Computed values

Pmc21 MgZnO2 doped with 1.3×10^21 cm^-3 Ga on Zn sites (6.25% substitution), ordered alloy, periodic array of neutral dopants, at the undoped r2SCAN lattice, no spin-orbit coupling by r2SCAN meta-GGA (remark: not checked against measurements) => shift of the valence band maximum on doping, referenced to the host atomic cores -0.039 eV, valence-band-edge spectral weight after doping 91 %, Ga-projected weight of the valence-band edge 0.1 %, conduction-band shift ΔEc relative to the undoped crystal, aligned at the host cores -0.120 eV, spectral weight retained by the conduction band edge 99 %, Ga character of the CBM 3.8 %
GaP (F-43m) with Mg replacing 3.12% of the Ga atoms (7.7×10²⁰ cm⁻³), periodic array of neutral dopants, at the undoped r2SCAN lattice, no spin-orbit coupling by LAK on r²SCAN geometries (remark: not checked against measurements) => shift of the valence band maximum on doping, referenced to the host atomic cores 0.067 eV, valence-band-edge spectral weight after doping 97 %, Mg-projected weight of the valence-band edge 0.5 %, conduction-band shift ΔEc relative to the undoped crystal, aligned at the host cores 0.057 eV, spectral weight retained by the conduction band edge 97 %, Mg character of the CBM 0.3 %
AlAs (F-43m) with Si replacing 1.56% of the Al atoms (3.4×10²⁰ cm⁻³), periodic array of neutral dopants, at the undoped r2SCAN lattice, no spin-orbit coupling by TASK on r²SCAN geometries (remark: not checked against measurements) => shift of the valence band maximum on doping, referenced to the host atomic cores -0.013 eV, valence-band-edge spectral weight after doping 99 %, Si-projected weight of the valence-band edge 0.1 %, conduction-band shift ΔEc relative to the undoped crystal, aligned at the host cores -0.060 eV, spectral weight retained by the conduction band edge 98 %, Si character of the CBM 3.5 %
cubic SrTiO3 (Pm-3m) with Si on 12.5% of the Ti sites (2.1×10²¹ cm⁻³), periodic array of neutral dopants, at the undoped r2SCAN lattice, no spin-orbit coupling by LAK on r²SCAN geometries (remark: not checked against measurements) => shift of the valence band maximum on doping, referenced to the host atomic cores 0.125 eV, valence-band-edge spectral weight after doping 98 %, Si-projected weight of the valence-band edge 0.0 %, conduction-band shift ΔEc relative to the undoped crystal, aligned at the host cores 0.048 eV, spectral weight retained by the conduction band edge 78 %, Si character of the CBM 0.1 %
bulk GaP (F-43m) in which Ge substitutes for 6.25% of the P (N_Ge = 1.5×10²¹ cm⁻³), periodic array of neutral dopants, at the undoped r2SCAN lattice, no spin-orbit coupling by r2SCAN meta-GGA (remark: not checked against measurements) => shift of the valence band maximum on doping, referenced to the host atomic cores 0.313 eV, valence-band-edge spectral weight after doping 85 %, Ge-projected weight of the valence-band edge 12 %, conduction-band shift ΔEc relative to the undoped crystal, aligned at the host cores 0.092 eV, spectral weight retained by the conduction band edge 98 %, Ge character of the CBM 1.4 %
GaSb (F-43m) with Si replacing 1.56% of the Ga atoms (2.7×10²⁰ cm⁻³), periodic array of neutral dopants, at the undoped r2SCAN+rVV10 lattice, no spin-orbit coupling by TASK on r²SCAN geometries (remark: not checked against measurements) => shift of the valence band maximum on doping, referenced to the host atomic cores -0.030 eV, valence-band-edge spectral weight after doping 99 %, Si-projected weight of the valence-band edge 0.1 %, conduction-band shift ΔEc relative to the undoped crystal, aligned at the host cores -0.100 eV, spectral weight retained by the conduction band edge 81 %, Si character of the CBM 3.7 %
bulk BP (F-43m) in which Be substitutes for 6.25% of the B (N_Be = 2.7×10²¹ cm⁻³), periodic array of neutral dopants, at the undoped r2SCAN lattice, no spin-orbit coupling by HSE06 on r²SCAN geometries (remark: not checked against measurements) => shift of the valence band maximum on doping, referenced to the host atomic cores 0.366 eV, valence-band-edge spectral weight after doping 92 %, Be-projected weight of the valence-band edge 4.7 %, conduction-band shift ΔEc relative to the undoped crystal, aligned at the host cores 0.180 eV, spectral weight retained by the conduction band edge 97 %, Be character of the CBM 1.8 %
In2O3 (Ia-3) with P on 3.12% of the In sites (9.5×10²⁰ cm⁻³), periodic array of neutral dopants, site beside 6 O, at the undoped r2SCAN lattice, site symmetry 2, no spin-orbit coupling by LAK on r²SCAN geometries (remark: not checked against measurements) => shift of the valence band maximum on doping, referenced to the host atomic cores -0.079 eV, valence-band-edge spectral weight after doping 74 %, P-projected weight of the valence-band edge 0.0 %, conduction-band shift ΔEc relative to the undoped crystal, aligned at the host cores -0.151 eV, spectral weight retained by the conduction band edge 91 %, P character of the CBM 0.7 %
anatase TiO2:Sb (I41/amd) with Sb_Ti on 6.25% of Ti sites, 1.8×10²¹ cm⁻³, periodic array of neutral dopants, at the undoped r2SCAN lattice, no spin-orbit coupling by r2SCAN meta-GGA (remark: not checked against measurements) => shift of the valence band maximum on doping, referenced to the host atomic cores -0.128 eV, valence-band-edge spectral weight after doping 98 %, Sb-projected weight of the valence-band edge 0.3 %, conduction-band shift ΔEc relative to the undoped crystal, aligned at the host cores 0.100 eV, spectral weight retained by the conduction band edge 89 %, Sb character of the CBM 0.1 %
bulk AlP (F-43m) in which Be substitutes for 6.25% of the Al (N_Be = 1.5×10²¹ cm⁻³), periodic array of neutral dopants, at the undoped r2SCAN lattice, no spin-orbit coupling by LAK on r²SCAN geometries (remark: not checked against measurements) => shift of the valence band maximum on doping, referenced to the host atomic cores 0.166 eV, valence-band-edge spectral weight after doping 98 %, Be-projected weight of the valence-band edge 1.8 %, conduction-band shift ΔEc relative to the undoped crystal, aligned at the host cores 0.147 eV, spectral weight retained by the conduction band edge 100 %, Be character of the CBM 1.7 %
P-4m2 InAlP2 with 6.8×10²⁰ Cd atoms/cm³ occupying 6.25% of the In positions, ordered alloy, periodic array of neutral dopants, at the undoped r2SCAN lattice, no spin-orbit coupling by r2SCAN meta-GGA (remark: not checked against measurements) => shift of the valence band maximum on doping, referenced to the host atomic cores 0.088 eV, valence-band-edge spectral weight after doping 95 %, Cd-projected weight of the valence-band edge 3.1 %, conduction-band shift ΔEc relative to the undoped crystal, aligned at the host cores 0.060 eV, spectral weight retained by the conduction band edge 99 %, Cd character of the CBM 1.4 %
InP (F-43m) with Mn replacing 3.12% of the In atoms (6.1×10²⁰ cm⁻³), periodic array of neutral dopants, at the undoped r2SCAN+rVV10 lattice, site symmetry -43m, no spin-orbit coupling by r2SCAN meta-GGA (remark: not checked against measurements) => shift of the valence band maximum on doping, referenced to the host atomic cores 0.080 eV, valence-band-edge spectral weight after doping 81 %, Mn-projected weight of the valence-band edge 8.6 %, exchange splitting of the valence band maximum (minority minus majority spin) -0.302 eV, conduction-band shift ΔEc relative to the undoped crystal, aligned at the host cores 0.066 eV, spectral weight retained by the conduction band edge 98 %